Compound; Space group; Case; Functional; Remark; Energy relative to the Pm order [meV/atom]
Bi2Sb2Se3STe2; Cm; -; LDA (VWN); doubtful: it includes the strain energy of another functional's geometry; -1.364
Pb8S3Se5; P2/m; -; DFT-LDA; doubtful: it includes the strain energy of another functional's geometry; -2.636
MgZn3O4; Cc; -; LAK; doubtful: it includes the strain energy of another functional's geometry; -0.250
ordered Al₀.₅Ga₀.₅As; Pmn2₁; -; HSE06 hybrid DFT; doubtful: it includes the strain energy of another functional's geometry; 0.071
ordered CdS₀.₅Se₀.₅; Cm; -; Stillinger-Weber (force field); -; 1.975
ordered Ga₀.₇₅Al₀.₂₅Sb; P1; Cm site ordering, fraction of unlike pairs = 42%; AM05; doubtful: it includes the strain energy of another functional's geometry; -0.107
Hf₂CN; P2/m; -; DFT-LDA; doubtful: it includes the strain energy of another functional's geometry; -6.450
ordered Cd₀.₂₅Mg₀.₂₅Hg₀.₅S₀.₂₅Te₀.₇₅; Aem2; -; DFT (PBE); -; -0.033
GaAl2BN4; Fmm2; -; DFT (PBE); -; 0.209
Bi₃SbTe₆; R3̄m; -; PBEsol+D3; doubtful: it includes the strain energy of another functional's geometry; -0.053
Zr2NbCN2; Cm; Cm order with 67% unlike pairs; DFT-LDA; doubtful: it includes the strain energy of another functional's geometry; 0.696
ordered SnS₀.₂₅Se₀.₇₅; P1̄; -; MACE-MPA-0 (machine-learned potential); doubtful: it includes the strain energy of another functional's geometry; -0.798
ordered Ga₀.₅Al₀.₅N; R3m; R3m site ordering, fraction of unlike pairs = 25%; r2SCAN meta-GGA; doubtful: it includes the strain energy of another functional's geometry; 2.810
GaAl3N4; Cm; Cm order with 46% unlike pairs; DFT (PBEsol); -; -0.653
SnGe3Se4; P-1; -; DFT (PBE); doubtful: it includes the strain energy of another functional's geometry; -0.688
TiZrPbCaO₆; Aem2; -; DFT-LDA; doubtful: it includes the strain energy of another functional's geometry; -2.118
AlGaNAs; Cm; Cm site ordering, fraction of unlike pairs = 58%; TPSS; doubtful: it includes the strain energy of another functional's geometry; -0.933
hafnium molybdenum oxide HfMoO₅; C2/m; Cm site ordering, fraction of unlike pairs = 86%; r2SCAN meta-GGA; -; -79.11
MoSeTe; C2/m; -; DFT (PBEsol); doubtful: it includes the strain energy of another functional's geometry; 9.147
ordered GeS₀.₅Se₀.₅; P1; -; DFT (PBEsol); doubtful: it includes the strain energy of another functional's geometry; -0.240
ordered In₀.₅Ga₀.₂₅Al₀.₂₅Sb; P1; -; DFT (PBE); -; 0.455
ScAlB2N4; P1; P1 order with 67% unlike pairs; DFT-LDA; doubtful: it includes the strain energy of another functional's geometry; -194.9
BiSb₃Te₆; R3̄m; -; PBE+D3(BJ); -; 0.067
Ga3AlAs4; Cm; Cm order with 46% unlike pairs; GFN1-xTB (tight binding); -; -1.472
hafnium tantalum carbide HfTaC₂; P2/m; ordered P2/m structure; SCAN; doubtful: it includes the strain energy of another functional's geometry; -2.748
ordered Mg₀.₂₅Cd₀.₇₅Te; Cc; -; PET-OMat-S (machine-learned potential); -; -0.040
tantalum niobium oxide TaNbO₅; P1; P1 site ordering, fraction of unlike pairs = 67%; DFT (PBE); doubtful: the cells may differ in a second way, such as a distortion that only some of them made, so their differences needn't come from the stated change; -9.329
PdPtGeSi; Pmn2₁; -; PET-OMAD-S (machine-learned potential); -; -1.888
In2Al2SbPAs2; P1; P1 order with 56% unlike pairs; r2SCAN meta-GGA; -; 2.555
ordered Mg₀.₅Zn₀.₅O; Pmm2; ordered Pmm2 structure; rigid-ion Morse (force field); -; 0.452
ordered MgS₀.₂₅Se₀.₇₅; Cc; -; DFT (PBEsol); -; 0.351
Pt2SSe3; P1; -; r2SCAN+rVV10; doubtful: it includes the strain energy of another functional's geometry; -0.115